Calculated properties

## rhombohedral Cu<sub>2</sub>CdSn<sub>3</sub>S<sub>8</sub> (R-3m)
r2SCAN results
distance to the next valence band: 0.00 eV

## triclinic C<sub>7</sub>H<sub>4</sub>AsF<sub>7</sub>N<sub>4</sub>S<sub>3</sub> (P-1)
r2SCAN+rVV10 results
distance to the next valence band: 0.10 eV

## monoclinic ZrTe<sub>2</sub>Br<sub>5</sub> (C2/m)
r2SCAN+rVV10 results
distance to the next valence band: 0.05 eV

## Sn4GeTe4Se (R3m)
r2SCAN+rVV10 results
distance to the next valence band: 0.40 eV

## LiAl2(OH)6Cl (P63/mcm)
r2SCAN+rVV10 results
distance to the next valence band: 0.00 eV

## tetragonal Bi<sub>2</sub>ScO<sub>4</sub>F (P4/mmm)
r2SCAN results
distance to the next valence band: 0.48 eV

## orthorhombic Rb<sub>4</sub>AtBr<sub>3</sub> (Cmmm)
r2SCAN+rVV10 results
distance to the next valence band: 0.17 eV

## elpasolite Cs<sub>2</sub>NaErF<sub>6</sub>
r2SCAN results
distance to the next valence band: 0.00 eV

## tetragonal GeSe (germanium monoselenide) (I4/m)
r2SCAN+rVV10 results
distance to the next valence band: 0.02 eV

## Ta2W2O11 (C2)
r2SCAN results
distance to the next valence band: 0.10 eV

## monoclinic RbCd<sub>3</sub>Cl<sub>7</sub> (C2/m)
r2SCAN+rVV10 results
distance to the next valence band: 0.01 eV

## rhombohedral KSr<sub>2</sub>AtO<sub>6</sub> (R-3)
r2SCAN results
distance to the next valence band: 0.09 eV

## tetragonal SnO (stannous oxide) (I4/m)
r2SCAN+rVV10 results
distance to the next valence band: 0.99 eV

## C2H6Cl4STe (P21/c)
r2SCAN+rVV10 results
distance to the next valence band: 0.00 eV

## monoclinic BaAg<sub>2</sub>GeSe<sub>2</sub>S<sub>2</sub> (C2)
r2SCAN+rVV10 results
distance to the next valence band: 1.61 eV

## monoclinic NaCaPS<sub>4</sub> (P2<sub>1</sub>/m)
r2SCAN results
distance to the next valence band: 0.08 eV

## rhombohedral Na<sub>4</sub>Nd<sub>3</sub>TmS<sub>8</sub> (R-3m)
r2SCAN results
distance to the next valence band: 0.00 eV

## La2(HPO3)3 (Pnma)
r2SCAN results
distance to the next valence band: 0.00 eV

## monoclinic KVOCl<sub>4</sub> (C2)
r2SCAN+rVV10 results
distance to the next valence band: 0.12 eV

## monoclinic Na<sub>2</sub>Sc<sub>2</sub>TeS<sub>6</sub> (C2/m)
r2SCAN results
distance to the next valence band: 0.56 eV

## monoclinic Na₂DyHoTe₄ (P2/m)
r2SCAN+rVV10 results
distance to the next valence band: 0.01 eV

## triclinic Tl<sub>2</sub>Se<sub>2</sub>O<sub>5</sub> (P1)
r2SCAN results
distance to the next valence band: 0.05 eV

## triclinic C<sub>20</sub>H<sub>32</sub>CdN<sub>4</sub>O<sub>6</sub>S<sub>2</sub> (P-1)
r2SCAN+rVV10 results
distance to the next valence band: 0.24 eV

## Sr2SnTe3 (Immm)
r2SCAN+rVV10 results
distance to the next valence band: 0.77 eV